Calculated properties

When AB-type thermal Ru ALD on Ru(10-15) (A = Ru(dmpd)(EtCp), B = O2) (doses: 10 Pa for 2 s then 100 Pa for 10 s, with 5 s purges, dmpd: 2,4-dimethylpentadienyl) is calculated with a mean-field microkinetic model on rev-vdW-DF2 (worse than guessing on published processes) (remark: this model missed its lab check; every site acts as a step edge in the model; the precursor already loosens a ligand as it lands; the model has no sink for the precursor's carbon, so any that stays limits growth; saturation is unsure, as dense layers rebuild the surface; self-limited growth), the net Ru GPC at 200 °C is 1.5 atoms/nm², the net Ru GPC at 300 °C is 1.8 atoms/nm² and the net Ru GPC at 400 °C is 1.8 atoms/nm².